{"formula": "Ta₂NbN₃ (tantalum niobium nitride)", "sg": "P6̄2m", "case": "-0.5% biaxial strain in the (0001) plane", "xc": "PET-MAD-S 1.6 (machine-learned potential)", "energy relative to the unstrained cell [meV/atom]": 1.123, "mean in-plane stress, positive in tension [GPa]": -3.374}
{"formula": "cubic perovskite AlLaO₃", "case": "+3% uniaxial strain along [110], other dimensions held", "xc": "MACE-MPA-0+D3(BJ) (machine-learned potential)", "energy relative to the unstrained cell [meV/atom]": 11.30, "uniaxial stress, positive in tension [GPa]": 10.76}
{"formula": "FeB-type HfSi", "sg": "Pnma", "case": "+2.4% biaxial strain in the (100) plane", "xc": "PET-OMat-S (machine-learned potential)", "energy relative to the unstrained cell [meV/atom]": 16.02, "mean in-plane stress, positive in tension [GPa]": 6.150}
{"formula": "TaSnS₂Se₂", "sg": "P3m1", "case": "-1.6% biaxial strain in the (0001) plane", "xc": "PBE+D3(BJ)", "remark": "doubtful", "energy relative to the unstrained cell [meV/atom]": 5.827}
{"formula": "SnSi₃ (tin silicide)", "sg": "P4̄m2", "case": "+3.6% shear strain between [001] and [100]", "xc": "MACE-MPA-0 (machine-learned potential)", "energy relative to the unstrained cell [meV/atom]": 3.599, "shear stress [GPa]": 1.335}
{"formula": "Nb₄CN₃", "sg": "R3̄m", "case": "+1.5% shear strain between [0001] and [1-100]", "xc": "PET-OMAD-S (machine-learned potential)", "energy relative to the unstrained cell [meV/atom]": 1.450, "shear stress [GPa]": 2.793}
{"formula": "LuYO₃ (lutetium yttrium oxide)", "sg": "P3m1", "case": "+1% uniaxial strain along [11-20]", "xc": "AM05", "energy relative to the unstrained cell [meV/atom]": 0.205, "uniaxial stress, positive in tension [GPa]": 0.674}
{"formula": "RuCo₂PtSi₈ (ruthenium cobalt platinum silicide)", "sg": "R3m", "case": "-1% biaxial strain in the (0001) plane", "xc": "SevenNet-0 (machine-learned potential)", "energy relative to the unstrained cell [meV/atom]": 0.785, "mean in-plane stress, positive in tension [GPa]": -0.924}